Computed values

r²SCAN gives Ag2La6Ni (P21/c) a La 5d PDOS at EF (states/eV/La atom) of 1.27, a La 4f PDOS at EF (states/eV/La atom) of 0.12, a Ni 3d PDOS at EF (states/eV/Ni atom) of 0.23 and an Ag 4d PDOS at EF (states/eV/Ag atom) of 0.052.
r2SCAN+rVV10 shifted to the HSE06 gap gives AlBa2GeP (P21/m) a computed optical absorption onset relative to Eg of 0.28 eV, an absorption threshold for vertical transitions at α = 10 μm⁻¹ of 1.09 eV, a 589 nm absorption coefficient due to k-conserving transitions of 31 per μm and a limiting efficiency of a 0.5-micrometre-thick solar cell based on the direct absorption spectrum of 15.7 %.
r²SCAN predicts that BaGa2Si2 (Pnma) has a Ba 5d PDOS at EF (states/eV/Ba atom) of 0.080, a Ga 4s PDOS at EF (states/eV/Ga atom) of 0.025, a Ga 4p PDOS at EF (states/eV/Ga atom) of 0.061 and a Si 3p PDOS at EF (states/eV/Si atom) of 0.13.
r2SCAN+rVV10 predicts that Cl5Ga2Sc (C2/c) has an electron m* (∥ b) of 1.2 m_e, a c-axis electron effective mass of 1.3 m_e and a me* (⊥ bc) of 18 m_e.
r²SCAN gives Co13Zn3 (Amm2) a smallest cobalt–cobalt separation d_min of 2.37 Å and a distance between the nearest cobalt and zinc atoms of 2.47 Å.
r²SCAN predicts that YHf2Co3 (P4/mmm) has an abs(m_spin) on Y (SOC) of 0.17 μB, an abs(m_spin) on Hf (SOC) of 0.22 μB, an abs(m_spin) on Co (SOC) of 1.33 μB and a total spin magnetization with SOC of 2.37 μB per formula unit.
r2SCAN+rVV10 gives C10H12Br2CuN4O2 (P-1) a number of 3d electrons per copper atom in filled states of 9.4, a copper 3d band centre (filled states only, valence band top at zero) of -2.39 eV, a number of 2p electrons per carbon atom in filled states of 2.5, a carbon 2p band centre (filled states only, valence band top at zero) of -5.93 eV, a number of 2p electrons per oxygen atom in filled states of 4.1 and an oxygen 2p band centre (filled states only, valence band top at zero) of -5.12 eV.
r2SCAN+rVV10 shifted to the HSE06 gap predicts that C6H4AgN3O3 (P21/c) has an absorption threshold for vertical transitions at α = 1 μm⁻¹ of 3.72 eV, a computed optical absorption onset relative to Eg of 0.03 eV, an absorption threshold for vertical transitions at α = 10 μm⁻¹ of 4.57 eV, a 589 nm absorption coefficient due to k-conserving transitions of 0.00 per μm and a limiting efficiency of a 0.5-micrometre-thick solar cell based on the direct absorption spectrum of 0.5 %.
r²SCAN gives AlBaPt2 (Pmmn) an optical absorption per unit volume of a small spherical particle in water between 400 and 700 nm of 19 μm²/μm³ and an optical absorption per unit volume of a small spherical particle in water between 700 and 1350 nm of 5.2 μm²/μm³.
r²SCAN predicts that Y6AsP2Se3 (C2/m) has a principal EFG component Vzz at the As site of 1.05 ×10²¹ V/m², an EFG asymmetry parameter η at the As site of 0.53, a magnitude of e²qQ/h at the As site of 7.91 MHz, a highest As NQR frequency of 4.14 MHz, a principal EFG component Vzz at the P site of 0.42 ×10²¹ V/m² and an EFG asymmetry parameter η at the P site of 0.30.
HSE06 predicts that KAl3Si3O10(OH)2 (Cc) has a computed direct band gap of 6.74 eV and a computed electronic band gap Eg with SOC included of 6.70 eV.
r2SCAN+rVV10 predicts that CsCu2Se2Tl (Cmcm) has a mean atoms-in-molecules (AIM) charge on Cs of 0.77 e, a mean atoms-in-molecules (AIM) charge on Tl of 0.45 e, a mean atoms-in-molecules (AIM) charge on Cu of 0.19 e and a mean atoms-in-molecules (AIM) charge on Se of -0.81 e.